Formula; Space group; System; Functional; Result
Sc4Ga3Si; No. 25; neutral Si vacancy, 32-atom cell; DFT-PBEsol; density of states within about 0.4 eV of the Fermi level 0.824 states/eV per atom
Y3AlN(110) slab; No. 63; 10.2 Å film; DFT (r2SCAN); density of states within about 0.4 eV of the Fermi level 0.695 states/eV per atom
Fe5Sn; P-3m1; neutral Sn-on-Fe antisite (next to 8 Fe and 3 Sn), 36-atom cell; GAM; "density of states within about 0.4 eV of the Fermi level 0.618 states/eV per atom; spin polarisation near the Fermi level -43.50 %; largest spin moment on one atom 2.720 μB"
PdAu6In; No. 69; -; WC; density of states within about 0.4 eV of the Fermi level 0.340 states/eV per atom